Crystal	Space group	Case	Theory	Volume per atom [Å³ per atom]
Sr2Au3Ag4	Fmmm	-1.5% uniaxial strain along [001]	PBEsol	20.8